First-principles data

a-InGaZnO4 model prepared by cooling at 270 K/ps, O atom (bonded to 2 In and 1 Ga; to 3 In and 1 Ga without the defect; 3.11 Å from the defect) at an O vacancy (charge 0; the missing O was bonded to 2 In and 1 Ga; nearest metals In at 1.7 Å, In at 1.8 Å, Ga at 2.4 Å, Ga at 3.5 Å and In at 3.7 Å) | HSE06 on r2SCAN geometries (remark: such values missed their lab check; a learned potential made the glass; includes a lasting rearrangement of the glass) | oxygen-17 quadrupolar coupling C_Q: 4.14 MHz
amorphous In-Zn-O with In:Zn = 1:3, O atom (bonded to 3 In and 1 Zn; 2.93 Å from the defect) at an O vacancy holding one H (charge +1; as H on metal; the missing O was bonded to 2 In and 2 Zn; nearest metals In at 2.1 Å, Zn at 2.2 Å, In at 2.5 Å, Zn at 2.7 Å and Zn at 2.7 Å) | LAK on r2SCAN geometries (remark: such values missed their lab check; a learned potential made the glass) | oxygen-17 quadrupolar coupling C_Q: 3.60 MHz
amorphous multicomponent oxide with In, Ga and Zn cations in a mole ratio of 2:1:3, O atom (bonded to 2 In, 1 Ga and 1 Zn; 3.65 Å from the defect) at interstitial H (charge -1; as a hydroxyl; nearest metals Ga at 2.4 Å, Zn at 2.5 Å, Zn at 2.5 Å, In at 2.5 Å and Zn at 2.6 Å) | HSE06 on r2SCAN geometries (remark: such values missed their lab check; a learned potential made the glass; it may ionize in a larger cell; metals trap two of the electrons, and in HSE06 such forms are almost never as stable as charge +1; includes a lasting rearrangement of the glass) | oxygen-17 quadrupolar coupling C_Q: 2.77 MHz
amorphous In-Ga-Zn oxide (In:Ga:Zn = 3:1:1), O atom (bonded to 3 In and 1 Zn; 2.82 Å from the defect) at an O vacancy holding two H (charge 0; as two H on metals; the missing O was bonded to 3 In; nearest metals In at 2.0 Å, In at 2.2 Å, In at 2.5 Å, Zn at 2.6 Å and In at 3.6 Å) | LAK on r2SCAN geometries (remark: such values missed their lab check; a learned potential made the glass) | oxygen-17 quadrupolar coupling C_Q: 2.24 MHz
amorphous multicomponent oxide with In, Ga and Zn cations in a mole ratio of 4:2:3, O atom (bonded to 2 In and 1 Zn; 3.82 Å from the defect) at an O vacancy (charge +2; the missing O was bonded to 1 In, 1 Ga and 2 Zn; nearest metals Zn at 2.1 Å, In at 2.5 Å, Ga at 2.6 Å, Zn at 2.7 Å and Zn at 3.5 Å) | HSE06 on r2SCAN geometries (remark: such values missed their lab check; a learned potential made the glass; includes a lasting rearrangement of the glass) | oxygen-17 quadrupolar coupling C_Q: 5.52 MHz
amorphous multicomponent oxide with In, Ga and Zn cations in a mole ratio of 2:3:1, O atom (bonded to 2 In, 1 Ga and 1 Zn; 3.21 Å from the defect) at an O vacancy holding two H (charge +2; as one H on metal and a hydroxyl; the missing O was bonded to 1 In and 2 Ga; nearest metals Ga at 2.0 Å, In at 2.0 Å, Ga at 2.5 Å, Zn at 3.5 Å and Ga at 3.5 Å) | LAK on r2SCAN geometries (remark: such values missed their lab check; a learned potential made the glass) | oxygen-17 quadrupolar coupling C_Q: -2.74 MHz
amorphous Ga-Zn oxide (Ga:Zn = 1:1), O atom (bonded to 3 Ga; 2.94 Å from the defect) at an O vacancy (charge 0; the missing O was bonded to 2 Ga and 1 Zn; nearest metals Ga at 1.4 Å, Zn at 1.8 Å, Ga at 2.1 Å, Ga at 3.3 Å and Zn at 3.3 Å) | r2SCAN meta-GGA (remark: such values missed their lab check; a learned potential made the glass) | oxygen-17 quadrupolar coupling C_Q: 5.85 MHz | EFG asymmetry parameter η: 0.62
amorphous multicomponent oxide with In, Ga and Zn cations in a mole ratio of 5:1:3, O atom (bonded to 1 In and 3 Zn; 3.68 Å from the defect) at interstitial H (charge +1; as a hydroxyl; nearest metals Zn at 2.4 Å, In at 2.5 Å, In at 2.8 Å, In at 3.0 Å and In at 3.1 Å) | LAK on r2SCAN geometries (remark: such values missed their lab check; a learned potential made the glass) | oxygen-17 quadrupolar coupling C_Q: -1.88 MHz
amorphous In2O3, O atom (bonded to 3 In; 2.92 Å from the defect) at an O vacancy holding one H (charge +1; as H on metal; the missing O was bonded to 4 In; nearest metals In at 2.0 Å, In at 2.5 Å, In at 2.6 Å, In at 3.0 Å and In at 3.7 Å) | HSE06 on r2SCAN geometries (remark: such values missed their lab check; a learned potential made the glass) | oxygen-17 quadrupolar coupling C_Q: 6.00 MHz
amorphous In-Ga-Zn oxide (In:Ga:Zn = 1:2:1), O atom (bonded to 2 In and 1 Ga; 2.79 Å from the defect) at interstitial H (charge -1; as H on metal; nearest metals Ga at 1.6 Å, Ga at 2.4 Å, Ga at 2.7 Å, Ga at 2.8 Å and Zn at 3.4 Å) | LAK on r2SCAN geometries (remark: such values missed their lab check; a learned potential made the glass; usually not the lowest form at this charge) | oxygen-17 quadrupolar coupling C_Q: 5.11 MHz
amorphous In-Zn-O with In:Zn = 5:1, O atom (bonded to 4 In; 3.64 Å from the defect) at interstitial H (charge -1; as a hydroxyl; nearest metals In at 2.4 Å, In at 2.6 Å, In at 2.6 Å, In at 2.9 Å and In at 3.0 Å) | r2SCAN meta-GGA (remark: such values missed their lab check; a learned potential made the glass; it may ionize in a larger cell; metals trap two of the electrons, and in HSE06 such forms are almost never as stable as charge +1; includes a lasting rearrangement of the glass; the sign means little, as η is near 1) | oxygen-17 quadrupolar coupling C_Q: 2.57 MHz | EFG asymmetry parameter η: 0.92
amorphous multicomponent oxide with In, Ga and Zn cations in a mole ratio of 3:1:2, O atom (bonded to 3 In and 1 Ga; to 2 In and 1 Ga without the defect; 2.72 Å from the defect) at an O vacancy holding one H (charge +1; as H on metal; the missing O was bonded to 4 In; nearest metals In at 2.0 Å, In at 2.3 Å, In at 2.4 Å, In at 2.4 Å and In at 3.4 Å) | LAK on r2SCAN geometries (remark: such values missed their lab check; a learned potential made the glass; the structure isn't a minimum in HSE06; includes a lasting rearrangement of the glass; the sign means little, as η is near 1) | oxygen-17 quadrupolar coupling C_Q: -2.27 MHz
amorphous Ga-Zn-O with Ga:Zn = 5:1, O atom (bonded to 4 Ga at 1.89 to 2.11 Å), quenched structure 2, no defects | r2SCAN meta-GGA (remark: such values missed their lab check; a learned potential made the glass) | oxygen-17 quadrupolar coupling C_Q: 2.76 MHz | EFG asymmetry parameter η: 0.51
amorphous In-Ga-Zn oxide (In:Ga:Zn = 2:1:1), O atom (bonded to 2 Ga and 2 Zn; 3.79 Å from the defect) at an O vacancy (charge +2; the missing O was bonded to 2 In and 2 Zn; nearest metals Zn at 2.2 Å, Zn at 2.4 Å, In at 2.5 Å, In at 2.7 Å and Ga at 2.9 Å) | HSE06 on r2SCAN geometries (remark: such values missed their lab check; a learned potential made the glass; includes a lasting rearrangement of the glass) | oxygen-17 quadrupolar coupling C_Q: 2.79 MHz
amorphous In-Ga-O with In:Ga = 1:2, O atom (bonded to 4 Ga at 1.88 to 2.07 Å), quenched structure 2, no defects | r2SCAN meta-GGA (remark: such values missed their lab check; a learned potential made the glass) | oxygen-17 quadrupolar coupling C_Q: 1.91 MHz | EFG asymmetry parameter η: 0.60
amorphous multicomponent oxide with In, Ga and Zn cations in a mole ratio of 1:1:4, O atom (bonded to 1 Ga and 3 Zn; 2.72 Å from the defect) at an O vacancy holding one H (charge -1; as H on metal; the missing O was bonded to 1 In, 1 Ga and 2 Zn; nearest metals Zn at 1.6 Å, In at 1.6 Å, Zn at 2.1 Å, Zn at 2.4 Å and Ga at 2.9 Å) | r2SCAN meta-GGA (remark: such values missed their lab check; a learned potential made the glass; it may ionize in a larger cell; metals trap two of the electrons, and in HSE06 such forms are almost never as stable as charge +1) | oxygen-17 quadrupolar coupling C_Q: -2.61 MHz | EFG asymmetry parameter η: 0.63